DFT results

WPd4Ag (space group Pmmm) was studied in DFT-r2SCAN, where its main component V_zz of the EFG tensor at W equals 7.28 ×10²¹ V/m², its W quadrupolar asymmetry parameter η_Q equals 0.82, its main component V_zz of the EFG tensor at Ag equals 2.08 ×10²¹ V/m² and its Ag quadrupolar asymmetry parameter η_Q equals 0.82.